Computed values

According to r2SCAN, tetragonal GaIr₄Sn₃Sr₂ (P4̄m2, tetragonal) has a volume of 21.5 Å³ per atom.